Calculated properties

r2SCAN predicts that NiCu3 in Pm-3m (absolute temperature 300 K) has a cubic anharmonicity of the forces at classical thermal amplitudes as a percentage of the harmonic term of 18, a percent of heat-carrying phonon scattering due to four-phonon processes of 14 and a coherences' conductivity κC as a percentage of total lattice thermal conductivity of 2. HSE06 with spin–orbit coupling predicts that TlLuTe2 in R-3m has an undoped Seebeck coefficient at 600 K in the density-of-states scattering model of 638 μV K⁻¹ and an undoped Seebeck coefficient at 900 K in the density-of-states scattering model of 420 μV K⁻¹.